First-principles data

When Ba2OHI (space group P-1, triclinic) (ordering with P-1 symmetry, 57% of pairs unlike) is calculated with HSE06 hybrid DFT (remark: doubtful: it includes the strain energy of another functional's geometry), the relative energy vs. C2/m ordering is -1.315 meV/atom.